DFT results

N substituting for O, with H added, near the a-SiO2/a-InGaZnO4 interface, 3.0 Å into the amorphous InGaZnO4 from interface 1 by HISS (remark: one site in one model; shallow levels aren't counted; the passivant doesn't stay bonded at the defect; includes a wider rearrangement of the stack; a more oxidized form may be more stable) → thermodynamically stable charge state with E_F at the valence band maximum of amorphous InGaZnO4 6 e, equilibrium charge state at E_F = E_C in a-InGaZnO4 0.00 e